Calculated properties

Formula, Case, Method, Remark, Lower limit of log10 of the uptake rate on TiSi2(001) over that on SiOCH (250 °C), Lower limit of log10 of the uptake rate on TiSi2(001) over that on SiOCH (350 °C), Upper limit of log10 of the uptake rate on TiSi2(001) over that on SiOCH (250 °C), Upper limit of log10 of the uptake rate on TiSi2(001) over that on SiOCH (350 °C)
"bare C54-TiSi2(001) versus methylated amorphous SiO2 (a model of SiOCH), with 2.8 Si-CH3 and 1.4 OH per nm²", "initial uptake of tricarbonyl(2,3-dimethylbutadiene)ruthenium with no inhibitor, gas-phase precursor at a pressure of 10 Pa", transition-state theory on rev-vdW-DF2//r2SCAN+rVV10 (no better than guessing on published processes), "this method missed its lab check on sticking probabilities; first steps on ideal surfaces, not a film's selectivity; one patch of a glass that a learned potential made; the limits are for a further step that takes 1 s or no time; the slab has a lower form; the slab may have a lower form; this approach missed its lab check on selectivity; uptake on SiOCH may be too low; uptake on TiSi2(001) may be too high", 12.6, 11.6, 15.0, 14.0